Simulation summary

SrAs2O6 [No. 162] by DFT-HSE06 → calculated minimum direct energy gap 5.95 eV